With DFT-PBE, we obtain for a (10-10) slab of Sn2CuAu (space group P-3m1, #164) (7.5 Å film) a density of states within about 0.2 eV of the Fermi energy of 0.566 states/eV per atom. Calculations on a (100) slab of MoTiGe2Si2 (space group C2, #5) (4.2 Å film) with DFT-r2SCAN yield a density of states within about 0.2 eV of the Fermi energy of 0.440 states/eV per atom. Calculations on the (110) surface of NaYAgIn (space group P4mm) (7.7 Å film) with DFT-r2SCAN yield a density of states within about 0.2 eV of the Fermi energy of 0.647 states/eV per atom. With DFT-r2SCAN, we obtain for a (100) slab of orthorhombic PdTi martensite (11.5 Å film) a density of states within about 0.2 eV of the Fermi energy of 1.284 states/eV per atom. Calculations on fcc indium with PW91 yield a density of states within about 0.2 eV of the Fermi energy of 0.454 states/eV per atom and an average electron speed at the Fermi level of 14.18 10⁵ m/s. With PBE+D3(BJ), we obtain for CuSnO2 (space group P4mm, #99) a density of states within about 0.2 eV of the Fermi energy of 0.433 states/eV per atom and an average electron speed at the Fermi level of 3.305 10⁵ m/s. With DFT-PBEsol, we obtain for a (110) slab of Au2MnBa (space group P4/mmm, #123) (4.9 Å film) a density of states within about 0.2 eV of the Fermi energy of 0.525 states/eV per atom, a spin polarisation in the vicinity of the Fermi level of -25.65 % and a maximum local spin moment of 4.099 μB. Calculations on a (110) slab of TaVC2 (space group P4/mmm, #123) (4.3 Å film) with DFT-PBEsol yield a density of states within about 0.2 eV of the Fermi energy of 0.485 states/eV per atom.